Calculated properties

Calculations on the dissociation of gas-phase SiF3I⁺ into SiF2I⁺ and F with ωB97M-V//ωB97X-D3(BJ) (remark: not checked against measurements) yield a fragmentation energy at 0 K of 4.52 eV.

Calculations on a Zn atom (bonded to 4 O; 3.07 Å from the defect) at interstitial H (charge -1; as a hydroxyl; nearest metals Ga at 2.4 Å, In at 2.6 Å, Ga at 2.7 Å, Ga at 2.9 Å and Zn at 3.1 Å) in InGaZnO4 quenched into the amorphous state at 3 K ps⁻¹ with r2SCAN meta-GGA (remark: not checked against measurements; a learned potential made the glass; metals trap two of the electrons, and in HSE06 such forms are almost never as stable as charge +1; without the cell's charged background, about 0.2 eV higher per unit of positive charge; with the core hole its sign may differ) yield an initial-state contribution to the Zn 1s binding energy shift from the average over Zn atoms in the defect-free film of -0.05 eV and a ΔE_B(Zn 1s, initial state) with respect to the same site in the defect-free cell of -0.33 eV.

With r2SCAN+rVV10, we obtain for Cu_Ga point defect in suspended monolayer GaS (remark: such values missed their lab check) a charge-state transition level (0/−) referenced to the VBM of 1.44 eV, a charge-state transition level (0/−) under the CBM of 1.36 eV, an absolute (0/-1) transition level (vacuum level = 0) of -5.05 eV, a charge-state transition level (−/2−) referenced to the VBM of 2.64 eV, a charge-state transition level (−/2−) under the CBM of 0.17 eV and an absolute (-1/-2) transition level (vacuum level = 0) of -3.85 eV.

With scalar-relativistic CCSD(T), we obtain for the Ne–Nb pair (neutral atoms, isolated) (most stable electronic state found, E = 0 for the dissociated atoms) (remark: not checked against measurements) an interaction energy at a separation of 0.3 Å of 3180.0 eV, an interaction energy at a separation of 0.35 Å of 2166.7 eV, an interaction energy at a separation of 0.4 Å of 1538.0 eV, an interaction energy at a separation of 0.45 Å of 1128.6 eV, an interaction energy at a separation of 0.5 Å of 843.8 eV and an interaction energy at a separation of 0.6 Å of 471.8 eV.

With HSE06 hybrid DFT, we obtain for the F_O defect in a-In-Ga-O (In/Ga = 1/5) (3-fold O site, pre-defect bonds to Ga of 1.87/1.91/1.92 Å) (remark: a learned potential made the glass; not checked against measurements; one site in one model; includes a lasting rearrangement of the glass) a charge-state transition level (+/−) under the CBM of -0.75 eV.

With ωB97M-V//ωB97X-D3(BJ), we obtain for F⁻ formation from gaseous C6F12O by electron-induced ion-pair dissociation, leaving a rearranged CF3CF2C(O)C(CF3)2⁺ fragment (parent molecule: perfluoro(2-methyl-3-pentanone)) (remark: not checked against measurements) a 0 K thermochemical threshold energy of 9.14 eV.

Calculations on a surface Si atom (bonded to 3 Si, and to Cl of the adsorbate; 1.5 Å below the adsorbate-free surface's top heavy atom) beside reacted SiHCl3 (split into Cl2FHSi (with F from the slab, with no bond to the surface) and Cl (on Si)) on F-terminated Si(100)-(2×1) (one F per dimer atom) (coverage 0.85 × 10¹⁴ cm⁻²) with PBEsol ΔSCF on r2SCAN+rVV10 geometries (remark: its lab check passed, but had no case like this; other products may be lower) yield a BE(Si 2p3/2) relative to E_vac of the surface prior to adsorption (single-line experimental calibration) of 106.38 eV and a Si 2p3/2 binding energy shift relative to the substrate peak of 0.74 eV.

Calculations on perovskite SrHfO3 with 1 V_Sr + 1 V_O per 8 f.u. (lowest in energy of the configurations tested, no applied stress, space group Pm, referred to pseudocubic axes a ≤ b ≤ c) with GGA-PBEsol (remark: not checked against measurements; includes local shifts around the defects) yield a mean polar displacement Δ_Hf along a of 0.017 Å, an average Hf polar off-centering along b of 0.029 Å, an avg. Hf polar shift ∥ c of 0.000 Å and an ionic contribution to the polarization based on formal charges of 5.7 μC/cm2.

Calculations on the gas-phase electron-impact dissociative ionization AsH2I + e⁻ → I⁺ + AsH2 + 2e⁻ with B2GP-PLYP-D3(BJ)//ωB97X-D3(BJ) (remark: not checked against measurements) yield a 0 K thermochemical threshold energy of 12.29 eV.

Calculations on the aqueous-phase reaction between OH⁻ and SiH3–OSiH3 (hydrogen silsesquioxane cluster model) that breaks the Si–O bond (associative pathway, 3 additional explicit waters, etchant concentration 1 mol/L) with r2SCAN-D4/SMD//B3LYP-D4 (remark: this method missed its lab check; in ωB97M-V/SMD it lies below a neighboring minimum, so is no barrier from that side) yield a Gibbs free energy of the first transition state (Si-O bond formation and H transfer) relative to the separated reactants at 25 °C of 28.4 kJ/mol.

With PBE0-D3(BJ)//ωB97X-D3(BJ), we obtain for the gas-phase insertion pathway from MoO2I2 + SiCl2 to MoO2(SiCl2I)I (remark: the same calculation in ωB97M-V missed its lab check on activation energies; a lower saddle may exist) a H(TS) − ΣH(isolated starting reactants) at 298 K for step 2 of 2 on the singlet path of -92.1 kJ/mol.

With DD-RSH-CAM, we obtain for a W interstitial defect in diamond (C) a d_min(W–C), q = +2 of 1.83 Å, a d_min(W–C), q = +1 of 1.82 Å, a d_min(W–C), q = 0 of 1.74 Å and a d_min(W–C), q = -1 of 1.87 Å.

With r2SCAN meta-GGA, we obtain for a Ga atom (bonded to 4 O at 1.81 to 1.89 Å) in amorphous In-Ga mixed oxide with a molar In-to-Ga ratio of 2:1 (quenched sample no. 2, free of defects) (remark: such values missed their lab check; a learned potential made the glass) a nuclear quadrupole coupling constant C_Q of ⁷¹Ga of -16.2 MHz and a η (EFG) of 0.87.

Calculations on perovskite SrTiO3 with 1 Hf for Ti in 8 formula units (stress-free, space group R3, pseudocubic axes a ≤ b ≤ c, single domain at 0 K and fixed strain) with GGA-PBEsol (remark: the same calculation in r2SCAN+rVV10 missed its lab check; the cell is polar, so this may be a frozen ferroelectric's response; omits the quantum motion that keeps real SrTiO3 non-polar) yield a min. principal dielectric constant (static) of 74.0, a principal static dielectric constant ε_2 (ε_1 ≤ ε_2 ≤ ε_3) of 103 and a maximum principal static relative permittivity of 103.

With HSE06 (partly with r2SCAN force constants) + T-matrix and Boltzmann transport, we obtain for Sn on the Zn site in sphalerite ZnSe (1×10²⁰ cm⁻³ of defects in the +2 charge state, neglecting phonon-carrier scattering) (remark: the same calculation in r2SCAN missed its lab check on dopants that give free carriers; the defect's scattering is probably a little low; the change in the bonds probably reaches beyond the atoms calculated) a lattice thermal conductivity at 300 K with defect scattering from force-constant changes only of 14.4 W m-1 K-1.

Calculations on one triplet O2 molecule in a-SiCN:H (21 at.% H, Si46N32C26H28) (guest in the most stable position of one cell, its centre 2.15 Å from the nearest atom of the empty glass, nearest guest–host pair O–H at 2.10 Å) with rev-vdW-DF2 on r2SCAN+rVV10 geometries (remark: not checked against measurements; the glass is a bond-switching model; the search can miss sites where the gas takes an electron or reacts; for the intact gas, which may also react with the glass) yield a solution energy (relative to the free gas, negative if bound) of -0.04 eV.

Calculations on gaseous BHEt (name: ethylhydridoboron) with ωB97M-V without VV10//ωB97X-D3(BJ) yield an electric dipole moment of 1.18 D.

With ωB97M-V//r2SCAN+rVV10, we obtain for the reaction O-H* + SnI4 → O-SnI3* + HI (first ligand exchange) on hydroxylated β-Ga2O3(010) with 5.8 terminal and 5.8 bridging OH/nm² (lateral cell area of 1.37 nm²) (remark: not checked against measurements) an E_ads of the unreacted molecule (negative = bound) of -1.48 eV, a ΔE_rxn from the separated reactants to the separated products of -0.20 eV, an energy of the separated products relative to the separated reactants, at the best site found of -0.66 eV, an E(adsorbed products) − E(separated reactants), before desorption of -0.67 eV and an energy cost of desorbing the gaseous product from the surface of 0.47 eV.

Calculations on the complex formed by As on the Si site and Ge on the Si site in low quartz (SiO2) (charge 0, spin 1/2, about C1 symmetry, nucleus: Si with 4 O at 1.61 to 1.62 Å, 3.18 Å from the atom with the most spin) with HSE06 hybrid DFT (remark: this charge is never the stable one) yield a ∫(ρ↑ − ρ↓) dV over the atom's Voronoi cell of 0.005 electrons, a net s-electron spin within the atom's projector augmented-wave sphere of 0.002 electrons, a l = 1 component of the spin population in the atom's PAW sphere of 0.003 electrons and a d-orbital spin population in the atom's PAW sphere of 0.001 electrons.

Calculations on a short-circuited W(110)/Hf0.5Zr0.5O2(001)/W(110) capacitor with a polar Pca2_1 film (8 cation planes thick, ordered alloy, bcc W strained to fit the film, abrupt single-domain model, polarization counted from cubic fluorite, with 1/6 O removed for each outermost cation at its top interface, polarized away from the top interface) with TASK on r2SCAN+rVV10 geometries (remark: the same calculation in HSE06 missed its lab check) yield an electron barrier height for polarization directed away from the interface of 1.89 eV, an n-type Schottky barrier with polarisation pointing towards the interface of 2.27 eV, a Schottky barrier for holes Φ_Bp (P away from the contact) of 3.47 eV and a hole barrier height for polarization directed toward the interface of 3.08 eV.

With GGA-PBEsol, we obtain for a 3-atom magnesium nucleus on the clean α-Al2O3(0001) surface (unreacted adsorbed state) (remark: the same calculation in r2SCAN+rVV10 missed its lab check) an energy of the heaped or upright form less the flat-lying form of 0.95 eV.

Calculations on SrTiO3 perovskite (1 In replacing Ti, 1 H interstitial, 4-f.u. cell) (minimum-energy configuration among those sampled, fully optimized, P1 symmetry, a ≤ b ≤ c in pseudocubic notation) with GGA-PBEsol (remark: not checked against measurements; omits the quantum motion that keeps real SrTiO3 non-polar; includes local shifts around the defects) yield a mean polar displacement Δ_Ti along a of 0.009 Å, an average Ti polar off-centering along b of 0.032 Å and an avg. Ti polar shift ∥ c of 0.119 Å.

Calculations on a single Rh adatom at a B-type step on Rh(111) with Cu in every other edge site with transition-state theory on PBEsol (remark: the same calculation in r2SCAN+rVV10 missed its lab check on barriers; the adatom is metastable, as it's lower once it enters or rearranges the surface; the added element's arrangement is assumed; the prefactor is assumed, and may be tenfold off; only a scale, as the barrier is under 3 kT) yield a single-path rate of adatom descent at the step via atomic exchange at 400 °C of 1.9e+11 s⁻¹.

Calculations on the gas-phase reaction Mn(MeCp)(CO)3 + NH3 → Mn(NH2)(CO)3 + MeCpH with PBE0-D3(BJ) yield a size of the imaginary frequency along the reaction coordinate at the transition state of 426 cm⁻¹, a transition-state N-H bond length (bond being broken) of 1.642 Å, a transition-state Mn-C bond length (bond being broken) of 3.187 Å, a d_TS(C-H), forming bond of 1.181 Å and a d_TS(Mn-N), forming bond of 1.977 Å.

With rev-vdW-DF2, we obtain for the Ni/Si-terminated NiSi(010) surface with an adsorbed NH2 layer (lattice constants b < a < c) (lateral cell area: 1.16 nm²) a WF at 6.9 per nm² of 3.22 eV, an average net Bader charge on each adsorbate at 6.9 nm^-2 of -0.75 e, a WF at 7.8 per nm² of 3.04 eV and an average net Bader charge on each adsorbate at 7.8 nm^-2 of -0.74 e.

Calculations on a 6-layer stack of H-MoTe2 in AbA BcB AbA BcB AbA BcB stacking (sites labeled bottom to top, uppercase for anions and lowercase for cations) with DFT-LDA (remark: not checked against measurements) yield a change in average atomic-site electrostatic potential from layer 1 to layer 2 (numbered from the bottom up) of -48.9 mV, a change in average atomic-site electrostatic potential from layer 2 to layer 3 (numbered from the bottom up) of 58.2 mV, a change in average atomic-site electrostatic potential from layer 3 to layer 4 (numbered from the bottom up) of -58.6 mV, a change in average atomic-site electrostatic potential from layer 4 to layer 5 (numbered from the bottom up) of 59.0 mV and a change in average atomic-site electrostatic potential from layer 5 to layer 6 (numbered from the bottom up) of -75.4 mV.

Calculations on an O atom (bonded to 1 Ga and 2 Zn at 1.81 to 1.93 Å) in amorphous InGaZnO_x (In/Ga/Zn molar ratio 1/1/2) (quenched sample no. 5, free of defects) with HSE06 on r2SCAN geometries (remark: such values missed their lab check; a learned potential made the glass) yield a ¹⁷O quadrupole coupling constant (C_Q) of 3.77 MHz.

With r2SCAN with HSE06 band edges, we obtain for S on the N site in anosovite-type Ta3N5 (occupying 8f with 3 Ta neighbours averaging 2.01 Å, S at -0.98 eV and N at -1.02 eV relative to the elemental phases) (remark: not converged with the cell's size; not checked against measurements) a defect formation energy of the +1 charge state for E_F at the valence band edge of -0.47 eV and a formation energy for E_F in the middle of the band gap of 0.67 eV.

With ωB97M-V//ωB97X-D3(BJ), we obtain for the gas-phase dissociative electron attachment e⁻ + SnClI → SnCl + I⁻ (remark: not checked against measurements) a 0 K thermochemical threshold energy of -0.34 eV.

Calculations on the dissociation of adsorbed CH2 into adsorbed CH and H on Si/Ti-terminated C54 TiSi2(131) (a < b < c setting) with r2SCAN+rVV10//rev-vdW-DF2 (remark: the same calculation in rev-vdW-DF2 missed its lab check) yield an activation energy (E_a) relative to the adsorbed reactant state of 0.88 eV.

Calculations on PhSH adsorbed on bare β-Mo2N(001) (coverage 0.69 per nm², intact) with r2SCAN+rVV10 (remark: the surface is metastable, as it has a lower form; at best metastable, as a reacted form is lower in r2SCAN+rVV10) yield a shortest S_ads–Mo_surf bond distance of 2.64 Å, a shortest C_ads–Mo_surf bond distance of 2.19 Å, a largest C-C bond length change, adsorbed minus free molecule of 0.106 Å, a largest change in sulfur-hydrogen bond length on adsorption of 0.042 Å and a largest change in sulfur-carbon bond length on adsorption of 0.040 Å.

With harmonic transition-state theory on optB88-vdW//rev-vdW-DF2, we obtain for the reaction CH3CHC* → CH2CHC* + H* on Ru/Si-terminated CsCl-type RuSi(110) (remark: the same calculation in rev-vdW-DF2 missed its lab check on barriers) a log10 k_fwd (s⁻¹) at 200 °C of -0.7, a log10 k_fwd (s⁻¹) at 300 °C of 1.7, a log10 k_fwd (s⁻¹) at 400 °C of 3.4 and a log10 k_b (s⁻¹ per site, unit coverages) at 300 °C of 5.1.